Compound  System  Theory  Remark  Result
Si₃Ge (space group P-4m2) with 4.17% of the Si atoms replaced by Ga (1.5×10²¹ cm⁻³)  ordered alloy, periodic array of neutral dopants, site beside 2 Si and 2 Ge, at the undoped r2SCAN lattice, site symmetry mm2, no spin-orbit coupling  HSE06 on r2SCAN geometries  not checked against measurements; another form is close in energy, and other methods may prefer it  Fermi level below the valence band edge (undoped host with as many holes in rigid bands) 0.423 eV; density of states at the Fermi level (undoped host with as many holes in rigid bands) 5.9e+21 per eV per cm³
boron-doped germanium (Fd-3m) with a substitutional dopant concentration of 2.0×10²⁰ cm⁻³ (0.463 at.%)  periodic neutral impurities, r2SCAN lattice of the undoped host, spin-orbit coupling neglected, conduction band minimum taken at the L point  DFT (r2SCAN)  not checked against measurements  Fermi level below the valence band edge (undoped host with as many holes in jellium) 0.153 eV
Si₃Ge (space group P-4m2) with 4.17% of the Si atoms replaced by In (1.5×10²¹ cm⁻³)  ordered alloy, periodic array of neutral dopants, site beside 2 Si and 2 Ge, at the undoped r2SCAN lattice, site symmetry mm2, no spin-orbit coupling  DFT (r2SCAN)  not checked against measurements; another form is close in energy, and other methods may prefer it  Fermi level below the valence band edge 0.379 eV; Fermi level below the conduction band edge 0.734 eV
2H-stacked MoS₂ (P63/mmc) in which phosphorus substitutes for 1% of the sulfur atoms (impurity density 3.7×10²⁰ cm⁻³)  periodically doped bulk layered solid, neutral dopants, cell held at the pristine r2SCAN+rVV10 size and shape, no spin-orbit interaction  LAK on r2SCAN+rVV10 geometries  not checked against measurements  Fermi level below the valence band edge (undoped host with as many holes in jellium) 0.243 eV
Ga-site-doped GaN (P63mc, [Mg]/([Mg]+[Ga]) = 6.25%, N_Mg = 2.7×10²¹ cm⁻³)  neutral dopants on a regular lattice, r2SCAN cell of the dopant-free crystal, SOC off  TASK on r2SCAN geometries  not checked against measurements  Fermi level below the valence band edge (undoped host with as many holes in rigid bands) 0.276 eV; density of states at the Fermi level (undoped host with as many holes in rigid bands) 1.5e+22 per eV per cm³
SiGe (F-43m) with B on 3.7% of the Ge sites (8.7×10²⁰ cm⁻³)  ordered alloy, periodic array of neutral dopants, at the undoped r2SCAN lattice, no spin-orbit coupling  TASK on r2SCAN geometries  not checked against measurements  Fermi level below the valence band edge 0.358 eV; Fermi level below the conduction band edge 1.426 eV
GaAs (F-43m) with Cd replacing 1.56% of the Ga atoms (3.4×10²⁰ cm⁻³)  neutral dopants on a regular lattice, r2SCAN cell of the dopant-free crystal, SOC off  LAK on r2SCAN geometries  not checked against measurements  Fermi level below the valence band edge (undoped host with as many holes in rigid bands) 0.141 eV; density of states at the Fermi level (undoped host with as many holes in rigid bands) 3.7e+21 per eV per cm³
2H-stacked MoS₂ (P63/mmc) in which arsenic substitutes for 2.08% of the sulfur atoms (impurity density 7.7×10²⁰ cm⁻³)  periodically doped bulk layered solid, neutral dopants, cell held at the pristine r2SCAN+rVV10 size and shape, no spin-orbit interaction  r2SCAN on r2SCAN+rVV10 geometries  not checked against measurements  Fermi level below the valence band edge 0.361 eV; Fermi level below the conduction band edge 1.333 eV
SiGe (F-43m) with In replacing 0.926% of the Ge atoms (2.2×10²⁰ cm⁻³)  ordered alloy phase, periodic dopants in the neutral charge state, undoped r2SCAN lattice vectors, spin-orbit effects omitted  LAK on r2SCAN geometries  not checked against measurements  Fermi level below the valence band edge (undoped host with as many holes in jellium) 0.134 eV
InAs (F-43m) with Si replacing 3.7% of the As atoms (6.6×10²⁰ cm⁻³)  neutral dopant repeated periodically, cell clamped at the dopant-free r2SCAN+rVV10 lattice, SO coupling ignored  LAK on r2SCAN geometries  not checked against measurements  Fermi level below the valence band edge (undoped host with as many holes in rigid bands) 0.196 eV; density of states at the Fermi level (undoped host with as many holes in rigid bands) 5.2e+21 per eV per cm³
SiGe (F-43m) with B replacing 1.56% of the Si atoms (3.7×10²⁰ cm⁻³)  ordered alloy phase, periodic dopants in the neutral charge state, undoped r2SCAN lattice vectors, spin-orbit effects omitted  TASK on r2SCAN geometries  not checked against measurements  Fermi level below the valence band edge (undoped host with as many holes in jellium) 0.213 eV
aluminum-doped germanium (Fd-3m) with a substitutional dopant concentration of 8.1×10²⁰ cm⁻³ (1.85 at.%)  periodic neutral impurities, r2SCAN lattice of the undoped host, spin-orbit coupling neglected, conduction band minimum taken at the L point  DFT (r2SCAN)  not checked against measurements  Fermi level below the valence band edge (undoped host with as many holes in jellium) 0.363 eV